Computed values

rev-vdW-DF2//PBE0-D3(BJ) run on the gas-phase reaction AlH2(dmap) → AlH2(CH3NCH2CH(CH3)O) + CH3, dmap: 1-dimethylamino-2-propoxide (remark: not checked against measurements) finished: molar enthalpy of reaction at 298 K = 302.8 kJ mol⁻¹
ωB97M(2)//PBE0-D3(BJ) run on the gas-phase reaction PCl3 + H2O → PCl2(OH) + HCl (remark: not checked against measurements) finished: reaction enthalpy change, ΔH_rxn (298 K) = -27.1 kJ mol⁻¹
rev-vdW-DF2//PBE0-D3(BJ) run on the gas-phase reaction SiBr4 → SiBr3 + Br finished: molar enthalpy of reaction at 298 K = 345.1 kJ mol⁻¹
ωB97M-V//ωB97X-D3(BJ) run on protonolysis reaction Ni(CH2CHCH2)2(g) + HCOOH(g) → Ni(CH2CHCH2)(HCOO)(g) + CH3CHCH2(g) (remark: this method missed its lab check on transition metals' reaction enthalpies) finished: enthalpy change from reactants to products at 298 K = -44.1 kJ mol⁻¹, ΔGr at 1 bar and 100 °C = -51.0 kJ mol⁻¹, ΔGr at 1 bar and 200 °C = -52.8 kJ mol⁻¹, ΔGr at 1 bar and 300 °C = -54.6 kJ mol⁻¹, ΔGr at 1 bar and 400 °C = -56.2 kJ mol⁻¹
ωB97M-V//ωB97X-D3(BJ) run on gas-phase ligand exchange between SiF4 and Al(CH3)3 to form SiF3CH3 and Al(CH3)2F (remark: not checked against measurements) finished: enthalpy change from reactants to products at 298 K = -73.2 kJ mol⁻¹, ΔGr at 1 bar and 100 °C = -80.4 kJ mol⁻¹, ΔGr at 1 bar and 200 °C = -82.6 kJ mol⁻¹, ΔGr at 1 bar and 300 °C = -84.9 kJ mol⁻¹, ΔGr at 1 bar and 400 °C = -87.2 kJ mol⁻¹
PW6B95-D3(BJ)//ωB97X-D3(BJ) run on gas-phase reaction Ti(N(CH3)2)4 + C6H5OH → Ti(OC6H5)(N(CH3)2)3 + HN(CH3)2, second reactant: a molecular model of a phenolic hydroxyl; surface modeled: an oxidised carbon mask, or a resist (remark: not checked against measurements) finished: enthalpy change from reactants to products at 298 K = -76.4 kJ mol⁻¹
ωB97M(2)//PBE0-D3(BJ) run on the gas-phase reaction SeH(SiMe3) → Se + SiHMe3 (remark: not checked against measurements) finished: reaction enthalpy change, ΔH_rxn (298 K) = 267.9 kJ mol⁻¹
PBE0-D3(BJ)//ωB97X-D3(BJ) run on MoF5 + CH3 → MoF4 + CH3F (abstraction, gas phase) (remark: the same calculation in ωB97M-V missed its lab check on transition metals' reaction enthalpies) finished: enthalpy change from reactants to products at 298 K = -72.3 kJ mol⁻¹